{"formula": "Zr4Sc", "sg": "I4/m", "xc": "r²SCAN+rVV10", "density of states within about 0.4 eV of the Fermi energy [states/eV per atom]": 1.360}
{"formula": "MoReSn2S8", "sg": "P3m1", "xc": "WC", "density of states within about 0.4 eV of the Fermi energy [states/eV per atom]": 0.232}